Relaxed structures from a DFT study of F on O's site next to Zr on Hf's site in HfO2 (P21/c)

They can include metastable forms and reference structures, such as a clean host or a free molecule. Learned potentials proposed many of the starting structures, and made any amorphous part.

A periodic cell (FHf47O95Zr, charge +1), relaxed in HSE06:
144
Lattice="-4.2463 10.3485 -5.2284 4.2463 10.3485 5.2284 11.134 -5.1742 -5.2284" pbc="T T T"
Zr 7.761 7.596 -9.008
O 6.317 6.42 -7.926
O 6.663 3.89 -7.718
O 6.707 9.078 -7.73
O 3.421 6.865 -7.055
O 8.518 1.718 -7.038
F 8.583 6.864 -6.996
Hf 5.083 2.775 -6.763
Hf -0.003 7.986 -6.755
Hf 5.116 7.976 -6.753
Hf 7.335 0.213 -6.316
Hf 7.262 5.287 -6.259
Hf 2.215 5.385 -6.32
Hf 2.216 10.559 -6.316
Hf 7.35 10.557 -6.317
O 9.054 -0.872 -6.029
O 3.931 4.285 -6.014
O 9.046 4.327 -6.049
O 9.055 9.42 -6.017
O -1.198 9.479 -6.015
O 3.933 9.463 -6.029
O 10.89 -3.834 -5.351
O 5.768 1.339 -5.336
O 10.896 1.334 -5.347
O 0.649 6.508 -5.346
O 5.755 6.495 -5.337
O 10.896 6.528 -5.348
O 0.645 11.676 -5.338
O 5.777 11.675 -5.349
O 10.901 11.681 -5.341
O 6.25 3.853 -5.111
O 1.12 9.022 -5.115
O 6.249 9.009 -5.117
O 8.091 6.076 -4.471
O 8.08 0.875 -4.427
O 2.953 6.053 -4.43
O -2.182 11.236 -4.393
O 2.966 11.225 -4.437
O 8.094 11.224 -4.444
Hf 9.788 -0.202 -4.144
Hf 4.646 4.962 -4.123
Hf 9.799 4.967 -4.143
Hf -0.454 10.139 -4.138
Hf 4.678 10.128 -4.143
Hf 9.797 10.129 -4.138
Hf 9.802 15.302 -4.138
Hf 6.898 2.364 -3.684
Hf 12.025 2.374 -3.701
Hf 6.899 7.547 -3.694
Hf 12.031 7.543 -3.695
Hf 1.773 7.555 -3.705
Hf 1.791 12.714 -3.712
Hf 6.892 12.715 -3.712
Hf 12.027 12.718 -3.697
O 8.637 -1.72 -3.413
O 3.479 3.467 -3.396
O 8.609 3.477 -3.417
O -1.643 8.644 -3.41
O 3.489 8.641 -3.411
O 8.61 8.645 -3.401
O -1.638 13.799 -3.366
O 3.492 13.814 -3.412
O 8.607 13.812 -3.414
O 5.327 1.252 -2.721
O 10.457 1.251 -2.73
O 0.2 6.443 -2.731
O 5.327 6.429 -2.724
O 10.455 6.425 -2.732
O 0.192 11.625 -2.722
O 5.324 11.601 -2.733
O 10.451 11.593 -2.727
O 5.337 16.781 -2.728
O 5.817 -1.259 -2.501
O 0.676 3.927 -2.504
O 5.799 3.913 -2.497
O 10.933 3.914 -2.501
O 0.676 9.103 -2.504
O 5.806 9.088 -2.499
O 10.933 9.086 -2.504
O 0.703 14.286 -2.492
O 5.808 14.263 -2.503
O 2.51 1.707 -1.805
O 7.651 1.704 -1.822
O 12.781 1.693 -1.825
O 2.522 6.882 -1.823
O 7.652 6.868 -1.826
O 12.772 6.88 -1.823
O 7.638 12.04 -1.833
O 2.511 12.063 -1.817
O 2.529 17.249 -1.818
Hf -0.904 2.807 -1.547
Hf 4.228 2.797 -1.519
Hf 9.363 2.804 -1.528
Hf -0.898 7.98 -1.533
Hf 4.234 7.975 -1.527
Hf 9.359 7.974 -1.525
Hf -0.768 13.214 -1.507
Hf 4.236 13.15 -1.528
Hf 1.331 0.209 -1.084
Hf 1.335 5.403 -1.098
Hf 6.461 5.385 -1.083
Hf 11.59 5.384 -1.085
Hf 1.34 10.561 -1.086
Hf 6.453 10.555 -1.084
Hf 1.364 15.772 -1.08
O 3.033 4.283 -0.779
O 8.172 4.289 -0.793
O 13.305 4.291 -0.788
O 3.045 9.467 -0.796
O 8.171 9.463 -0.791
O 3.06 14.654 -0.799
O 4.884 6.499 -0.112
O 10.026 6.503 -0.113
O 4.885 11.676 -0.115
O 5.357 3.841 0.121
O 10.492 3.843 0.111
O 0.232 3.852 0.097
O 0.221 9.026 0.111
O 5.362 9.015 0.116
O 10.494 9.02 0.113
O 0.263 14.207 0.109
O 5.37 14.189 0.113
O 0.238 19.372 0.125
O 2.074 6.049 0.794
O 7.209 6.058 0.795
O 12.35 6.058 0.795
O 2.072 11.221 0.798
O 7.207 11.234 0.793
O 2.09 16.412 0.8
Hf 3.787 4.967 1.083
Hf 8.922 4.961 1.087
Hf 3.79 10.133 1.089
Hf 8.918 10.133 1.087
Hf 3.805 15.311 1.084
Hf 11.153 7.545 1.525
Hf 6.023 7.551 1.525
Hf 6.016 12.716 1.529
O 2.604 8.639 1.82
O 7.735 8.649 1.825
O 2.608 13.816 1.809
O 4.455 6.435 2.5
O 4.445 11.606 2.498
O 4.923 9.095 2.735
Hf 3.353 7.973 3.701

A periodic cell (FHf47O95Zr, net moment 1 μB), relaxed in HSE06:
144
Lattice="-4.2463 10.3485 -5.2284 4.2463 10.3485 5.2284 11.134 -5.1742 -5.2284" pbc="T T T"
Hf 7.759 7.593 -9.008
O 6.276 6.448 -7.982
O 6.638 3.888 -7.753
O 6.733 9.074 -7.738
O 3.423 6.862 -7.051
F 8.65 6.864 -7.076
O 8.513 1.723 -7.034
Hf 5.094 2.791 -6.757
Hf 0 7.986 -6.755
Hf 5.162 7.945 -6.74
Hf 7.335 0.213 -6.318
Hf 2.219 5.389 -6.313
Hf 2.231 10.551 -6.316
Hf 7.35 10.556 -6.318
Zr 7.246 5.363 -6.244
O 9.058 -0.873 -6.029
O 3.914 4.28 -6.013
O 9.091 4.333 -6.028
O 9.062 9.425 -6.021
O -1.194 9.479 -6.017
O 3.948 9.457 -6.028
O 10.903 -3.827 -5.36
O 5.764 1.314 -5.346
O 10.894 1.338 -5.343
O 0.635 6.511 -5.349
O 10.902 6.538 -5.348
O 0.653 11.673 -5.342
O 5.777 11.677 -5.349
O 10.898 11.689 -5.337
O 5.611 6.51 -5.246
O 6.206 3.806 -5.094
O 1.122 9.019 -5.114
O 6.268 9.028 -5.117
O 8.079 0.873 -4.428
O 2.913 6.02 -4.406
O 8.085 6.07 -4.424
O -2.173 11.244 -4.41
O 2.969 11.219 -4.433
O 8.097 11.229 -4.445
Hf 9.792 4.958 -4.151
Hf 9.786 -0.207 -4.14
Hf 4.659 4.958 -4.121
Hf -0.455 10.141 -4.139
Hf 4.681 10.119 -4.147
Hf 9.796 10.128 -4.136
Hf 9.805 15.298 -4.132
Hf 6.889 2.365 -3.694
Hf 12.025 2.374 -3.701
Hf 1.771 7.548 -3.702
Hf 6.885 7.54 -3.703
Hf 12.029 7.543 -3.696
Hf 1.794 12.712 -3.716
Hf 6.893 12.715 -3.708
Hf 12.016 12.734 -3.688
O 8.638 -1.713 -3.405
O 3.473 3.453 -3.389
O 8.606 3.469 -3.411
O -1.644 8.649 -3.409
O 3.491 8.632 -3.411
O 8.608 8.646 -3.403
O -1.632 13.81 -3.382
O 3.495 13.811 -3.416
O 8.585 13.822 -3.41
O 5.327 1.25 -2.725
O 10.457 1.245 -2.727
O 0.202 6.438 -2.73
O 5.323 6.422 -2.685
O 10.46 6.426 -2.73
O 0.204 11.627 -2.73
O 5.322 11.6 -2.733
O 10.45 11.588 -2.726
O 5.336 16.785 -2.728
O 5.818 -1.259 -2.5
O 0.675 3.925 -2.502
O 5.801 3.911 -2.484
O 10.931 3.91 -2.499
O 0.676 9.106 -2.504
O 5.804 9.088 -2.501
O 10.934 9.084 -2.504
O 0.709 14.291 -2.494
O 5.802 14.266 -2.5
O 2.511 1.705 -1.807
O 7.65 1.703 -1.815
O 12.783 1.696 -1.824
O 2.515 6.893 -1.809
O 7.647 6.875 -1.816
O 12.776 6.878 -1.825
O 7.639 12.039 -1.831
O 2.512 12.067 -1.816
O 2.526 17.254 -1.814
Hf -0.901 2.807 -1.548
Hf 4.228 2.797 -1.521
Hf 9.358 2.803 -1.527
Hf -0.906 7.999 -1.522
Hf 4.236 7.973 -1.525
Hf 9.356 7.97 -1.528
Hf -0.765 13.22 -1.518
Hf 4.236 13.152 -1.527
Hf 1.333 0.211 -1.087
Hf 1.331 5.406 -1.098
Hf 6.458 5.388 -1.078
Hf 11.588 5.385 -1.086
Hf 1.337 10.561 -1.085
Hf 6.457 10.558 -1.088
Hf 1.361 15.777 -1.073
O 3.038 4.292 -0.786
O 8.173 4.291 -0.791
O 13.305 4.292 -0.792
O 3.052 9.477 -0.801
O 8.171 9.461 -0.792
O 3.056 14.658 -0.802
O 4.883 6.504 -0.098
O 10.022 6.5 -0.114
O 4.887 11.674 -0.12
O 5.356 3.841 0.125
O 10.49 3.843 0.112
O 0.238 3.85 0.098
O 0.255 9.027 0.12
O 5.364 9.014 0.114
O 10.497 9.011 0.113
O 0.265 14.213 0.111
O 5.358 14.183 0.114
O 0.244 19.377 0.111
O 2.074 6.052 0.794
O 7.207 6.055 0.804
O 12.346 6.058 0.79
O 2.077 11.225 0.798
O 7.206 11.227 0.793
O 2.085 16.415 0.805
Hf 3.787 4.968 1.083
Hf 8.926 4.964 1.089
Hf 3.792 10.134 1.084
Hf 8.923 10.131 1.082
Hf 3.802 15.316 1.085
Hf 11.166 7.545 1.534
Hf 6.023 7.552 1.528
Hf 6.019 12.717 1.527
O 2.61 8.638 1.817
O 7.737 8.646 1.822
O 2.607 13.818 1.809
O 4.454 6.436 2.506
O 4.446 11.605 2.493
O 4.926 9.096 2.728
Hf 3.354 7.977 3.7

A periodic cell (FHf47O95Zr, charge -1), relaxed in HSE06:
144
Lattice="-4.2463 10.3485 -5.2284 4.2463 10.3485 5.2284 11.134 -5.1742 -5.2284" pbc="T T T"
Hf 7.76 7.589 -8.997
O 6.297 6.419 -7.938
O 6.669 3.901 -7.724
O 6.709 9.076 -7.737
O 3.421 6.864 -7.055
O 8.518 1.717 -7.037
F 8.522 6.912 -7.002
Hf 5.094 2.78 -6.767
Hf -0.04 7.967 -6.755
Hf 5.12 7.976 -6.757
Hf 7.332 0.213 -6.319
Hf 7.281 5.306 -6.275
Hf 2.211 5.386 -6.315
Hf 2.214 10.554 -6.322
Hf 7.354 10.554 -6.293
O 9.06 4.342 -6.068
O 9.053 -0.871 -6.028
O 3.937 4.291 -6.017
O -1.2 9.482 -6.02
O 3.932 9.454 -6.046
O 8.937 9.396 -5.916
O 0.637 11.669 -5.358
O 10.894 -3.828 -5.346
O 5.772 1.344 -5.336
O 10.898 1.324 -5.348
O 0.647 6.506 -5.347
O 5.761 6.493 -5.346
O 10.929 6.52 -5.318
O 5.762 11.683 -5.344
O 10.845 11.702 -5.321
O 6.261 3.855 -5.126
O 1.116 9.016 -5.111
O 6.219 9.003 -5.106
O 8.09 6.071 -4.466
O 2.981 11.194 -4.469
O 8.081 0.87 -4.428
O 2.96 6.058 -4.432
O -2.188 11.219 -4.385
O 8.069 11.238 -4.407
Hf 9.82 4.989 -4.159
Hf 9.796 -0.204 -4.145
Hf 4.657 4.965 -4.134
Hf -0.448 10.138 -4.13
Hf 4.673 10.125 -4.143
Hf 9.782 10.126 -4.149
Hf 9.804 15.301 -4.141
Hf 6.908 2.371 -3.691
Hf 12.031 2.368 -3.699
Hf 6.905 7.549 -3.69
Hf 12.016 7.54 -3.712
Hf 1.766 7.55 -3.7
Hf 1.783 12.699 -3.733
Hf 6.88 12.721 -3.701
Hf 12.03 12.704 -3.713
O 3.579 13.741 -3.465
O 8.634 -1.72 -3.417
O 3.479 3.478 -3.399
O 8.623 3.473 -3.437
O -1.635 8.632 -3.415
O 3.489 8.634 -3.406
O 8.595 8.653 -3.364
O -1.629 13.763 -3.429
O 8.609 13.816 -3.412
O 5.335 1.255 -2.729
O 10.45 1.256 -2.739
O 0.197 6.439 -2.734
O 5.33 6.425 -2.73
O 10.441 6.433 -2.719
O 0.225 11.581 -2.737
O 5.344 11.581 -2.727
O 10.451 11.597 -2.717
O 5.336 16.774 -2.726
O 0.992 14.249 -2.64
O 5.811 -1.267 -2.498
O 0.676 3.928 -2.502
O 5.808 3.916 -2.527
O 10.935 3.927 -2.503
O 0.682 9.082 -2.495
O 5.806 9.079 -2.486
O 10.921 9.086 -2.487
O 5.829 14.268 -2.492
O 2.511 1.713 -1.806
O 7.652 1.71 -1.829
O 12.767 1.708 -1.81
O 2.527 6.874 -1.822
O 7.648 6.874 -1.819
O 12.773 6.879 -1.824
O 2.547 12.024 -1.841
O 7.64 12.054 -1.814
O 2.511 17.239 -1.829
Hf -0.902 2.812 -1.552
Zr -0.731 13.354 -1.596
Hf 4.228 2.817 -1.516
Hf 9.369 2.805 -1.537
Hf -0.889 7.972 -1.536
Hf 4.235 7.976 -1.515
Hf 9.355 7.978 -1.515
Hf 4.22 13.158 -1.537
Hf 1.335 0.216 -1.084
Hf 1.358 5.39 -1.084
Hf 6.454 5.376 -1.084
Hf 11.591 5.391 -1.085
Hf 1.329 10.583 -1.089
Hf 6.452 10.561 -1.079
Hf 1.236 15.708 -1.132
O 3.032 4.277 -0.77
O 8.19 4.301 -0.818
O 13.306 4.305 -0.786
O 3.041 9.454 -0.785
O 8.172 9.472 -0.779
O 3.042 14.628 -0.803
O 4.906 6.51 -0.113
O 10.034 6.509 -0.105
O 4.895 11.686 -0.114
O 0.234 3.844 0.102
O 5.378 3.838 0.059
O 10.503 3.846 0.107
O 0.222 9.012 0.109
O 5.367 9.029 0.12
O 10.494 9.025 0.124
O 5.372 14.2 0.115
O 0.242 19.374 0.121
O 0.289 14.228 0.165
O 7.229 6.046 0.785
O 2.08 6.054 0.811
O 12.35 6.061 0.8
O 2.107 11.248 0.786
O 7.21 11.242 0.802
O 2.067 16.414 0.783
Hf 8.923 4.946 1.083
Hf 3.793 10.136 1.089
Hf 8.919 10.139 1.096
Hf 3.764 15.314 1.057
Hf 3.817 4.963 1.171
Hf 6.035 7.537 1.522
Hf 11.146 7.545 1.532
Hf 6.01 12.73 1.529
O 2.59 8.661 1.829
O 7.741 8.654 1.824
O 2.604 13.82 1.818
O 4.456 6.535 2.479
O 4.444 11.623 2.498
O 4.922 9.127 2.733
Hf 3.356 7.976 3.7

A periodic cell (FHf47O95Zr, charge +1), relaxed in DD-r2SCAN (22% exact exchange):
144
Lattice="-4.2408 10.328 -5.2028 4.2408 10.328 5.2028 11.0645 -5.164 -5.2028" pbc="T T T"
Zr 7.696 7.584 -8.963
O 6.253 6.406 -7.881
O 6.614 3.886 -7.686
O 6.657 9.064 -7.695
O 8.44 1.738 -6.983
O 3.367 6.874 -7.001
F 8.502 6.877 -6.942
Hf 5.041 2.768 -6.728
Hf -0.021 7.967 -6.721
Hf 5.072 7.958 -6.719
Hf 7.278 0.21 -6.285
Hf 2.183 5.372 -6.289
Hf 2.184 10.536 -6.285
Hf 7.292 10.535 -6.285
Hf 7.21 5.279 -6.233
O 9.005 -0.848 -6.018
O 3.909 4.299 -6.003
O 9.001 4.346 -6.042
O 9.003 9.418 -6.002
O -1.195 9.482 -6.004
O 3.911 9.467 -6.018
O 10.813 -3.825 -5.321
O 5.716 1.339 -5.304
O 10.819 1.335 -5.315
O 0.622 6.498 -5.314
O 5.707 6.486 -5.306
O 10.82 6.518 -5.316
O 0.619 11.656 -5.306
O 5.725 11.655 -5.317
O 10.824 11.659 -5.309
O 6.21 3.843 -5.091
O 1.105 9.003 -5.095
O 6.209 8.99 -5.096
O 8.011 0.853 -4.385
O 2.909 6.021 -4.389
O 8.026 6.047 -4.432
O -2.199 11.19 -4.351
O 2.922 11.182 -4.396
O 8.026 11.184 -4.403
Hf 9.728 -0.197 -4.124
Hf 4.613 4.956 -4.103
Hf 9.74 4.962 -4.123
Hf -0.462 10.121 -4.117
Hf 4.644 10.113 -4.121
Hf 9.738 10.113 -4.116
Hf 9.743 15.275 -4.117
Hf 6.851 2.364 -3.667
Hf 11.953 2.373 -3.684
Hf 1.751 7.544 -3.686
Hf 6.852 7.536 -3.676
Hf 11.959 7.532 -3.676
Hf 1.768 12.693 -3.694
Hf 6.846 12.695 -3.693
Hf 11.955 12.696 -3.679
O 8.6 -1.739 -3.415
O 3.467 3.439 -3.398
O 8.571 3.451 -3.421
O -1.63 8.604 -3.413
O 3.477 8.604 -3.413
O 8.571 8.609 -3.4
O -1.626 13.755 -3.364
O 3.479 13.766 -3.414
O 8.569 13.765 -3.414
O 5.285 1.249 -2.702
O 10.39 1.247 -2.711
O 0.184 6.429 -2.711
O 5.286 6.415 -2.705
O 10.388 6.411 -2.713
O 0.175 11.599 -2.704
O 5.283 11.577 -2.714
O 10.385 11.569 -2.707
O 5.295 16.747 -2.709
O 5.787 -1.253 -2.494
O 0.671 3.922 -2.497
O 5.769 3.909 -2.49
O 10.878 3.909 -2.494
O 0.671 9.087 -2.496
O 5.775 9.073 -2.491
O 10.878 9.071 -2.496
O 5.778 14.238 -2.495
O 0.698 14.259 -2.485
O 2.476 1.727 -1.776
O 7.592 1.723 -1.794
O 12.698 1.709 -1.798
O 2.489 6.891 -1.794
O 7.594 6.876 -1.798
O 12.688 6.888 -1.795
O 7.579 12.039 -1.803
O 2.477 12.062 -1.789
O 2.494 17.238 -1.789
Hf -0.903 2.799 -1.539
Hf 4.204 2.789 -1.511
Hf 9.313 2.796 -1.52
Hf -0.897 7.962 -1.525
Hf 4.209 7.957 -1.518
Hf 9.309 7.956 -1.517
Hf 4.211 13.121 -1.519
Hf -0.768 13.185 -1.499
Hf 1.319 0.205 -1.079
Hf 1.322 5.39 -1.093
Hf 6.423 5.372 -1.077
Hf 11.527 5.371 -1.08
Hf 1.327 10.538 -1.081
Hf 6.416 10.533 -1.078
Hf 1.351 15.737 -1.075
O 3.03 4.296 -0.793
O 8.144 4.302 -0.807
O 13.251 4.303 -0.802
O 3.042 9.471 -0.811
O 8.142 9.466 -0.804
O 3.057 14.647 -0.814
O 4.852 6.49 -0.106
O 9.97 6.493 -0.107
O 4.853 11.656 -0.109
O 0.235 3.845 0.09
O 5.337 3.833 0.116
O 10.446 3.834 0.106
O 0.225 9.006 0.105
O 5.341 8.996 0.111
O 10.449 9 0.108
O 0.268 14.178 0.104
O 5.35 14.159 0.107
O 0.243 19.331 0.119
O 2.05 6.018 0.809
O 7.16 6.025 0.811
O 12.276 6.025 0.811
O 2.048 11.178 0.813
O 7.158 11.191 0.809
O 2.065 16.357 0.815
Hf 3.773 4.962 1.078
Hf 8.882 4.955 1.082
Hf 3.775 10.117 1.085
Hf 8.878 10.117 1.082
Hf 3.79 15.285 1.079
Hf 5.996 7.54 1.518
Hf 11.1 7.534 1.517
Hf 5.988 12.696 1.522
O 2.611 8.602 1.793
O 7.717 8.611 1.798
O 2.615 13.768 1.782
O 4.434 6.42 2.493
O 4.424 11.581 2.491
O 4.912 9.08 2.716
Hf 3.348 7.955 3.684

A periodic cell (FHf47O95Zr, net moment 1 μB), relaxed in DD-r2SCAN (22% exact exchange):
144
Lattice="-4.2408 10.328 -5.2028 4.2408 10.328 5.2028 11.0645 -5.164 -5.2028" pbc="T T T"
Hf 7.694 7.577 -8.963
O 6.209 6.437 -7.941
O 6.582 3.881 -7.725
O 6.68 9.057 -7.701
O 8.434 1.742 -6.98
O 3.367 6.871 -6.998
F 8.575 6.874 -7.032
Hf 5.05 2.782 -6.722
Hf 5.112 7.928 -6.706
Hf -0.021 7.967 -6.721
Hf 7.278 0.21 -6.287
Hf 2.185 5.375 -6.281
Hf 2.197 10.527 -6.285
Hf 7.292 10.532 -6.286
Zr 7.197 5.348 -6.219
O 9.009 -0.851 -6.017
O 3.889 4.293 -6.002
O 9.052 4.346 -6.014
O 9.008 9.42 -6.005
O -1.193 9.481 -6.005
O 3.922 9.458 -6.016
O 10.826 -3.82 -5.329
O 5.712 1.311 -5.314
O 10.817 1.337 -5.311
O 0.608 6.5 -5.316
O 10.826 6.527 -5.316
O 0.626 11.652 -5.31
O 5.724 11.654 -5.316
O 10.82 11.666 -5.305
O 5.564 6.507 -5.216
O 6.158 3.79 -5.07
O 1.106 8.999 -5.093
O 6.226 9.006 -5.095
O 8.011 0.852 -4.387
O 2.871 5.989 -4.366
O 8.024 6.046 -4.383
O -2.19 11.202 -4.371
O 2.924 11.175 -4.392
O 8.029 11.188 -4.405
Hf 9.727 -0.204 -4.119
Hf 4.623 4.951 -4.1
Hf 9.734 4.952 -4.129
Hf -0.465 10.123 -4.118
Hf 4.646 10.103 -4.125
Hf 9.736 10.111 -4.113
Hf 9.744 15.272 -4.113
Hf 6.841 2.363 -3.676
Hf 11.953 2.372 -3.682
Hf 1.749 7.536 -3.683
Hf 6.836 7.528 -3.681
Hf 11.957 7.531 -3.677
Hf 1.771 12.69 -3.697
Hf 6.844 12.694 -3.689
Hf 11.943 12.711 -3.67
O 8.596 -1.728 -3.406
O 3.46 3.425 -3.391
O 8.565 3.443 -3.411
O -1.634 8.611 -3.409
O 3.477 8.594 -3.411
O 8.566 8.612 -3.399
O -1.623 13.767 -3.382
O 3.481 13.762 -3.417
O 8.543 13.776 -3.411
O 5.285 1.245 -2.706
O 10.39 1.24 -2.707
O 0.185 6.422 -2.71
O 5.282 6.406 -2.667
O 10.393 6.412 -2.71
O 0.187 11.6 -2.711
O 5.279 11.575 -2.713
O 10.382 11.563 -2.707
O 5.293 16.749 -2.709
O 5.786 -1.254 -2.493
O 0.669 3.918 -2.494
O 5.77 3.905 -2.475
O 10.875 3.904 -2.491
O 0.671 9.089 -2.496
O 5.772 9.072 -2.492
O 10.879 9.068 -2.496
O 5.77 14.24 -2.492
O 0.703 14.263 -2.486
O 2.476 1.724 -1.779
O 7.59 1.719 -1.786
O 12.701 1.71 -1.796
O 2.481 6.9 -1.781
O 7.587 6.882 -1.785
O 12.692 6.885 -1.797
O 7.579 12.036 -1.802
O 2.477 12.065 -1.787
O 2.491 17.241 -1.785
Hf -0.9 2.798 -1.538
Hf 4.203 2.788 -1.512
Hf 9.307 2.794 -1.519
Hf -0.904 7.979 -1.514
Hf 4.21 7.954 -1.515
Hf 9.306 7.951 -1.519
Hf 4.21 13.122 -1.518
Hf -0.765 13.189 -1.511
Hf 1.32 0.207 -1.082
Hf 1.318 5.392 -1.092
Hf 6.42 5.373 -1.071
Hf 11.524 5.371 -1.08
Hf 1.324 10.536 -1.079
Hf 6.419 10.533 -1.081
Hf 1.348 15.742 -1.067
O 3.034 4.304 -0.801
O 8.143 4.303 -0.804
O 13.249 4.303 -0.806
O 3.048 9.48 -0.815
O 8.141 9.462 -0.804
O 3.052 14.65 -0.815
O 4.851 6.494 -0.092
O 9.964 6.488 -0.107
O 4.855 11.653 -0.113
O 0.241 3.84 0.094
O 5.335 3.831 0.12
O 10.443 3.833 0.107
O 0.263 9.005 0.117
O 5.342 8.994 0.11
O 10.45 8.991 0.108
O 0.269 14.183 0.106
O 5.337 14.153 0.109
O 0.248 19.335 0.105
O 2.05 6.02 0.808
O 7.157 6.02 0.822
O 12.271 6.026 0.805
O 2.053 11.182 0.813
O 7.156 11.183 0.81
O 2.061 16.361 0.82
Hf 3.772 4.962 1.079
Hf 8.885 4.956 1.085
Hf 3.777 10.117 1.081
Hf 8.882 10.113 1.079
Hf 3.786 15.288 1.081
Hf 5.994 7.54 1.521
Hf 11.111 7.533 1.526
Hf 5.99 12.696 1.52
O 2.616 8.6 1.791
O 7.717 8.607 1.796
O 2.613 13.77 1.783
O 4.431 6.42 2.5
O 4.423 11.579 2.487
O 4.915 9.08 2.71
Hf 3.348 7.958 3.684

A periodic cell (FHf47O95Zr, charge -1), relaxed in DD-r2SCAN (22% exact exchange):
144
Lattice="-4.2408 10.328 -5.2028 4.2408 10.328 5.2028 11.0645 -5.164 -5.2028" pbc="T T T"
Hf 7.694 7.574 -8.953
O 6.235 6.405 -7.895
O 6.621 3.895 -7.692
O 6.659 9.059 -7.702
O 8.439 1.736 -6.982
O 3.369 6.871 -7.001
F 8.445 6.918 -6.958
Hf 5.052 2.773 -6.733
Hf -0.058 7.947 -6.72
Hf 5.076 7.956 -6.723
Hf 7.276 0.209 -6.287
Hf 7.23 5.296 -6.25
Hf 2.179 5.372 -6.283
Hf 2.183 10.529 -6.292
Hf 7.294 10.531 -6.26
O 9.014 4.357 -6.059
O 9.004 -0.849 -6.016
O 3.914 4.303 -6.006
O -1.198 9.484 -6.009
O 3.91 9.457 -6.036
O 8.869 9.378 -5.885
O 10.818 -3.82 -5.315
O 5.721 1.342 -5.305
O 10.822 1.323 -5.316
O 0.621 6.494 -5.314
O 5.714 6.482 -5.316
O 10.855 6.509 -5.287
O 0.612 11.647 -5.328
O 5.711 11.662 -5.313
O 10.768 11.678 -5.291
O 6.222 3.844 -5.107
O 1.101 8.995 -5.091
O 6.176 8.982 -5.083
O 8.014 0.847 -4.386
O 2.918 6.026 -4.392
O 8.028 6.045 -4.431
O 2.938 11.148 -4.43
O 8.002 11.199 -4.367
O -2.206 11.174 -4.345
Hf 9.737 -0.201 -4.123
Hf 4.624 4.957 -4.114
Hf 9.762 4.983 -4.139
Hf -0.458 10.12 -4.109
Hf 4.64 10.108 -4.12
Hf 9.72 10.106 -4.123
Hf 9.745 15.273 -4.12
Hf 6.861 2.37 -3.674
Hf 11.958 2.365 -3.681
Hf 1.744 7.538 -3.682
Hf 6.858 7.537 -3.672
Hf 11.944 7.529 -3.692
Hf 1.767 12.675 -3.719
Hf 6.833 12.7 -3.683
Hf 11.957 12.681 -3.696
O 3.567 13.693 -3.468
O 8.596 -1.739 -3.419
O 3.467 3.449 -3.402
O 8.584 3.448 -3.439
O -1.624 8.593 -3.417
O 3.475 8.597 -3.408
O 8.553 8.619 -3.354
O -1.621 13.717 -3.436
O 8.57 13.77 -3.411
O 5.294 1.251 -2.711
O 10.383 1.251 -2.719
O 0.181 6.423 -2.715
O 5.289 6.411 -2.713
O 10.376 6.418 -2.699
O 0.215 11.555 -2.723
O 5.304 11.556 -2.707
O 10.385 11.572 -2.698
O 5.295 16.739 -2.707
O 0.991 14.223 -2.634
O 5.781 -1.262 -2.49
O 0.67 3.922 -2.495
O 5.778 3.911 -2.52
O 10.88 3.92 -2.495
O 0.676 9.065 -2.488
O 5.775 9.063 -2.478
O 10.866 9.07 -2.478
O 5.797 14.243 -2.484
O 2.477 1.73 -1.778
O 7.593 1.728 -1.801
O 12.688 1.718 -1.785
O 2.493 6.88 -1.795
O 7.59 6.878 -1.791
O 12.69 6.885 -1.795
O 2.519 12.016 -1.818
O 7.583 12.052 -1.784
O 2.48 17.224 -1.801
Zr -0.737 13.327 -1.592
Hf -0.902 2.803 -1.543
Hf 4.205 2.807 -1.509
Hf 9.319 2.797 -1.528
Hf -0.889 7.953 -1.528
Hf 4.21 7.957 -1.507
Hf 9.305 7.959 -1.503
Hf 4.197 13.128 -1.529
Hf 1.323 0.211 -1.08
Hf 1.346 5.376 -1.079
Hf 6.416 5.362 -1.079
Hf 11.528 5.376 -1.08
Hf 6.415 10.537 -1.073
Hf 1.316 10.56 -1.085
Hf 1.222 15.674 -1.128
O 3.03 4.29 -0.786
O 8.161 4.313 -0.831
O 13.251 4.314 -0.799
O 3.036 9.453 -0.798
O 8.143 9.473 -0.789
O 3.037 14.616 -0.815
O 4.876 6.499 -0.108
O 9.977 6.497 -0.098
O 4.863 11.665 -0.108
O 0.237 3.834 0.096
O 5.357 3.826 0.053
O 10.458 3.836 0.102
O 0.227 8.992 0.104
O 5.346 9.008 0.114
O 10.448 9.004 0.12
O 5.352 14.169 0.11
O 0.246 19.332 0.114
O 0.29 14.198 0.162
O 2.058 6.023 0.824
O 7.179 6.013 0.801
O 12.277 6.028 0.815
O 2.084 11.206 0.8
O 7.16 11.198 0.819
O 2.044 16.361 0.797
Hf 8.883 4.94 1.079
Hf 3.778 10.119 1.084
Hf 8.879 10.122 1.093
Hf 3.749 15.286 1.053
Hf 3.804 4.956 1.168
Hf 6.008 7.528 1.513
Hf 11.094 7.533 1.525
Hf 5.982 12.708 1.522
O 2.594 8.625 1.804
O 7.725 8.615 1.797
O 2.609 13.773 1.794
O 4.44 6.521 2.469
O 4.422 11.596 2.492
O 4.913 9.11 2.714
Hf 3.351 7.957 3.682
